{"compound": "monoclinic InGa₃Al₂N₆", "space_group": "Cm", "system": "(001) biaxial strain, ε = +3%", "method": "DFT (PBE)", "calculated electronic band gap [eV]": 1.87}
{"compound": "tetragonal La₂RuVO₆", "space_group": "P4/mmm", "system": "at a pressure of 7.5 GPa", "method": "DFT (LDA)", "calculated electronic band gap [eV]": 0.00}
{"compound": "trigonal ordered InSe₀.₇₅S₀.₂₅", "space_group": "P3m1", "method": "hybrid DFT (HSE06)", "calculated electronic band gap [eV]": 1.00}
{"compound": "monoclinic Zn₃GeO₄", "space_group": "Cm", "system": "at a pressure of 4 GPa", "method": "PBE+D3", "remark": "doubtful: so small a gap may close between the k-points", "calculated electronic band gap [eV]": 0.03}